With Boltzmann equation in PET-MAD, on a structure that the potential relaxed and DFT didn't, we obtain for InGaAs2 (I-42d) (temperature: 300) a share of the lattice thermal conductivity that is tunnelling between modes at 300 K by the Boltzmann equation in a learned potential of 1.08 %, a share of the heat-carrying phonons' scattering that is by four-phonon collisions at 300 K by the Boltzmann equation in a learned potential of 9.3 %, a free path beyond which half of the heat is carried at 300 K by the Boltzmann equation in a learned potential of 231.2 nm, a lattice thermal conductivity along a at 300 K by the Boltzmann equation in a learned potential of 16.28 W/(m K), a lattice thermal conductivity along b at 300 K by the Boltzmann equation in a learned potential of 16.28 W/(m K) and a lattice thermal conductivity along c at 300 K by the Boltzmann equation in a learned potential of 14.79 W/(m K). When In0.5Ga0.5As (alloy, F-43m) is measured, the thermal conductivity is 0.05 W/(cm K) (polycrystal, lattice part, minimum of the alloy series).
With Boltzmann equation in PET-MAD, on a structure that the potential relaxed and DFT didn't, we obtain for LiCuO₂ (C2/m, monoclinic) (temperature: 300) a share of the lattice thermal conductivity that is tunnelling between modes at 300 K by the Boltzmann equation in a learned potential of 2.55 %, a share of the heat-carrying phonons' scattering that is by four-phonon collisions at 300 K by the Boltzmann equation in a learned potential of 14.7 %, a free path beyond which half of the heat is carried at 300 K by the Boltzmann equation in a learned potential of 13.4 nm, a lattice thermal conductivity along a at 300 K by the Boltzmann equation in a learned potential of 4.32 W/(m K), a lattice thermal conductivity along b at 300 K by the Boltzmann equation in a learned potential of 30.41 W/(m K) and a lattice thermal conductivity along c at 300 K by the Boltzmann equation in a learned potential of 4.97 W/(m K).